Task: estimate the PBE+D3(BJ)+U result for a 2D sheet of magnesium tin oxide MgSn5O6 (remark: doubtful).
Answer: E_vac − E_VBM 5.00 eV

Task: estimate the GGA-PBEsol result for a 2D sheet of ordered W0.5Mo0.5S2 (biaxial strain ε∥ = -0.75%).
Answer: E_vac − E_VBM 5.82 eV

Q: What does r²SCAN give for a 2D sheet of tin selenide SnSe?
A: The E_vac − E_VBM is 4.45 eV.

Q: What does r²SCAN give for a 2D sheet of titanium tin fluoride TiSnF8?
A: The E_vac − E_VBM is 11.26 eV.

Q: What does HSE06@PBE give for a 2D sheet of zirconium tin sulfide ZrSnS4 (in-plane uniaxial ε = +3%, ⊥ shortest lattice translation, other dimensions kept constant)?
A: The E_vac − E_VBM is 7.13 eV.

Q: What does revPBE give for a 2D sheet of Sn3SSe5 (biaxial strain ε∥ = +2%) (remark: doubtful)?
A: The E_vac − E_VBM is 5.99 eV.

Task: estimate the GGA-PBE result for a sheet of ZrS2.
Answer: E_vac − E_VBM 6.55 eV

Task: estimate the GGA-PBEsol result for a 2D sheet of CrPSe4 (biaxial strain ε∥ = +1.2%).
Answer: E_vac − E_VBM 5.25 eV

Task: estimate the HSEsol result for a 2D sheet of ordered W0.25Mo0.75O3 (remark: doubtful).
Answer: E_vac − E_VBM 9.09 eV

Q: What does LDA give for a 2D sheet of chromium chloride CrCl3 (biaxial strain ε∥ = -1.5%)?
A: The E_vac − E_VBM is 6.53 eV.

Task: estimate the GGA-PBEsol result for a 2D sheet of ordered W0.5Mo0.5O3 (uniaxially strained by -1.2% along a shortest lattice vector) (remark: doubtful).
Answer: E_vac − E_VBM 8.18 eV

Task: estimate the GGA-PBEsol result for a sheet of MoSeTe (remark: doubtful).
Answer: E_vac − E_VBM 5.55 eV

Q: What does GGA-PBEsol give for a sheet of SnPtSe4 (+2.25% biaxial strain in its plane)?
A: The E_vac − E_VBM is 5.61 eV.

Task: estimate the GGA-PBEsol result for a 2D sheet of ordered In0.5Ga0.5Se (+3.2% uniaxial strain along the shortest lattice vector, other dimensions fixed) (remark: doubtful).
Answer: E_vac − E_VBM 5.82 eV

Task: estimate the RPBE result for a 2D sheet of Ga2Sb4Te9.
Answer: E_vac − E_VBM 4.45 eV

Q: What does GGA-PBE give for a 2D sheet of zirconium platinum selenide ZrPtSe4?
A: The E_vac − E_VBM is 5.17 eV.